First-principles data

hybrid DFT (HSE06) predicts that InV3O9 in C2/c has a magnetic moment of 0.00 μB per atom.

DFT (r2SCAN) predicts that TiNbB3 in Cmcm has a magnetic moment of 0.00 μB per atom.

r2SCAN+rVV10 predicts that K5P3O10 in C2/c has a magnetic moment of 0.00 μB per atom.

r2SCAN+rVV10 gives YMgGa in P-62m a magnetic moment of 0.00 μB per atom.

DFT (PBEsol) gives TiAg3 in P4/nmm a magnetic moment of 0.00 μB per atom.

DFT (r2SCAN) predicts that Lu2FeAl3 in R-3m has a magnetic moment of 0.42 μB per atom.

DFT (r2SCAN) gives Mg3Hg2Se5 in I-4m2 a magnetic moment of 0.00 μB per atom.

DFT (r2SCAN) gives Hf3Fe8Al in R3m a magnetic moment of 1.25 μB per atom.

vdW-DF-cx predicts that ilmenite-type TlSbO3 has a magnetic moment of 0.00 μB per atom.

hybrid DFT (HSE06) gives Mg7ZnAl8O8N8 in P1 a magnetic moment of 0.00 μB per atom.

DFT (r2SCAN) predicts that Li2PtIn in F-43m has a magnetic moment of 0.00 μB per atom.

DFT (r2SCAN) predicts that YPt4In4 in P4_2/nmc has a magnetic moment of 0.00 μB per atom.

DFT (r2SCAN) predicts that AuHf23N12 in Pmm2 has a magnetic moment of 0.00 μB per atom.

DFT (r2SCAN) gives Ag6Mo10O33 in P-1 a magnetic moment of 0.00 μB per atom.

DFT (r2SCAN) gives SrLaPtAs2 in C2/m a magnetic moment of 0.00 μB per atom.

DFT (r2SCAN) gives La6Rh3Au in P2_1/m a magnetic moment of 0.00 μB per atom.

DFT (r2SCAN) predicts that Ca2InN in Cmcm has a magnetic moment of 0.00 μB per atom.

vdW-DF-cx gives Ge3As2Te6 in R-3m a magnetic moment of 0.00 μB per atom.

DFT (r2SCAN) gives Pt5InSi in P4/mmm a magnetic moment of 0.00 μB per atom.

DFT (r2SCAN) predicts that Zn2SnO4 in Pnma has a magnetic moment of 0.00 μB per atom.

DFT (r2SCAN) predicts that BaPd2In3 in P6/mmm has a magnetic moment of 0.00 μB per atom.

HSE06+D3 predicts that BiGaSe3 in Pm has a magnetic moment of 0.00 μB per atom.

r2SCAN+rVV10 gives La3Ni3Bi in P6_3/m a magnetic moment of 0.00 μB per atom.

DFT (r2SCAN) predicts that Pr2Ir3Al in R-3m (remark: 4f moments left out) has a magnetic moment of 0.00 μB per atom.

DFT (r2SCAN) predicts that In7Te10 in R32 has a magnetic moment of 0.00 μB per atom.

DFT (r2SCAN) predicts that Na2MgGeO4 in Pc has a magnetic moment of 0.00 μB per atom.

hybrid DFT (HSE06) predicts that orthorhombic La2TiO5 has a magnetic moment of 0.00 μB per atom.

DFT (r2SCAN) gives CrNi15Sb4 in P4/mmm (remark: the magnetic order is undecided) a magnetic moment of 0.20 μB per atom.

r2SCAN+rVV10 predicts that NaAg8Al4 in I4/mmm has a magnetic moment of 0.00 μB per atom.

DFT (r2SCAN) predicts that Sc2CuGa8 in P4/mmm has a magnetic moment of 0.00 μB per atom.

r2SCAN+rVV10 gives Mg2MnWO6 in R3 a magnetic moment of 0.00 μB per atom.

hybrid DFT (HSE06) predicts that BaCu3S3 in Pm-3n has a magnetic moment of 0.00 μB per atom.